{"compound": "Zn2Ga2Al3", "space_group": "C2/m", "method": "r2SCAN meta-GGA", "intensity reflection coefficient at 450 nm [%]": 90, "intensity reflection coefficient at 550 nm [%]": 89, "intensity reflection coefficient at 633 nm [%]": 87, "intensity reflection coefficient at 650 nm [%]": 87}
{"compound": "Pd4Ca3Si4", "space_group": "Immm, no. 71", "method": "r2SCAN meta-GGA", "bulk elastic modulus [GPa]": 95}